Computed values

[PET-MAD-S 1.6 (machine-learned potential)] (100) GaCu2LaGe surface (P4/nmm), 8.4-Å-thick slab: surface energy = 1.3 J m-2
[HISS] half-Heusler LuPtSb (F-43m), (110) surface, 11.4 Å film (remark: doubtful: it includes the strain energy of another functional's geometry): surface energy = 1.4 J m-2
[SOGGA] (100) BaLi2SiTe4 surface (I-42m), 7.5-Å-thick slab (remark: doubtful: it includes the strain energy of another functional's geometry): surface energy = 0.3 J m-2
[r²SCAN] HfRu2Ge (Fm-3m), (110) surface, 6.6 Å film: surface energy = 2.3 J m-2
[MACE-MPA-0+D3(BJ) (machine-learned potential)] (11-20) FeMgRb2H6 surface (P-3m1), 9.0-Å-thick slab: surface energy = 0.5 J m-2
[GGA-PBEsol] (10-10) Ga3NiSc3Ge2 surface (P-62m), 22.9-Å-thick slab: surface energy = 1.2 J m-2
[optB88-vdW] (110) Mo2Ti3WC6 surface (C2/m), 8.6-Å-thick slab (remark: doubtful: it includes the strain energy of another functional's geometry): surface energy = 2.5 J m-2
[EAM (force field)] (110) Al7Ti3 surface (C2/m), 7.5-Å-thick slab: surface energy = 1.1 J m-2
[PET-MAD-S 1.6 (machine-learned potential)] (10-10) Al3TiZr2 surface (P63/mmc), 4.7-Å-thick slab: surface energy = 1.7 J m-2
[GGA-PBEsol] (101) YCa3 surface (P4/nmm), 11.1-Å-thick slab: surface energy = 0.7 J m-2
[rigid-ion Morse (force field)] Mg2ZnO3 (Cmc21), (100) surface, 4.9 Å film: surface energy = 1.3 J m-2
[BEEF-vdW] (010) Sc5As4Se surface (Immm), 8.1-Å-thick slab (remark: doubtful: it includes the strain energy of another functional's geometry): surface energy = 0.7 J m-2
[PET-MAD-S 1.6 (machine-learned potential)] (010) CrV surface (Cmmm), 4.1-Å-thick slab: surface energy = 3.2 J m-2
[PET-OMat-S (machine-learned potential)] (110) Pd2LaGeSb surface (P4/nmm), 6.7-Å-thick slab: surface energy = 0.9 J m-2
[LDA] (100) Pb2MgS3 surface (Immm), 7.9-Å-thick slab (remark: doubtful: it includes the strain energy of another functional's geometry): surface energy = 0.7 J m-2
[r²SCAN] (11-20) PtY2Te surface (R-3m), 8.2-Å-thick slab: surface energy = 1.0 J m-2
[HSE] (11-20) Ga2CuAuO4 surface (P-6m2), 7.5-Å-thick slab: surface energy = 1.0 J m-2
[vdW-DF-C09] (001) NiPt2 surface (I41/amd), 11.4-Å-thick slab (remark: doubtful: it includes the strain energy of another functional's geometry): surface energy = 2.9 J m-2
[r2SCAN+SOC] (110) AlW4Ta5 surface (P4/mmm), 4.6-Å-thick slab (remark: doubtful: it includes the strain energy of another functional's geometry): surface energy = 2.8 J m-2
[GGA-PBEsol] (001) W6Ta surface (I4/mmm), 11.1-Å-thick slab: surface energy = 4.6 J m-2
[GAM] (10-11) SnLiAs surface (R-3m), 10.8-Å-thick slab: surface energy = 0.2 J m-2
[revTPSS] (11-20) ordered MgSe0.5Te0.5 surface (R3m), 6.6-Å-thick slab (remark: doubtful: it includes the strain energy of another functional's geometry): surface energy = 0.4 J m-2
[r²SCAN] (001) tin dioxide surface (Fd-3m), 6.7-Å-thick slab: surface energy = 1.0 J m-2
[HSE] Ru4NiSi5 (C2/m), (100) surface, 11.7 Å film (remark: doubtful: it includes the strain energy of another functional's geometry): surface energy = 1.6 J m-2
[MS0] (0001) TaCs2Br6 surface (P-3m1), 12.5-Å-thick slab: surface energy = 0.0 J m-2
[HISS] Ag4Sn (I4/m), (110) surface, 4.6 Å film (remark: doubtful: it includes the strain energy of another functional's geometry): surface energy = 1.0 J m-2
[r²SCAN] (110) Sn6Au3NiPd2 surface (C2/m), 12.1-Å-thick slab: surface energy = 0.9 J m-2
[r²SCAN] (10-10) δ-Al3Pd2 surface (P-3m1), 18.2-Å-thick slab: surface energy = 1.9 J m-2
[HSEsol] (11-20) Hf2CSn surface (R3m), 8.2-Å-thick slab (remark: doubtful: it includes the strain energy of another functional's geometry): surface energy = 2.3 J m-2
[LDA] (001) calcium hexafluorotitanate surface (Fm-3m), 16.5-Å-thick slab: surface energy = 0.4 J m-2
[PET-OMat-S (machine-learned potential)] (110) NiFeTi4 surface (P4/mmm), 8.4-Å-thick slab: surface energy = 1.8 J m-2
[PET-MAD-S 1.6 (machine-learned potential)] (110) Al5CuIr4 surface (P4/mmm), 4.2-Å-thick slab: surface energy = 2.1 J m-2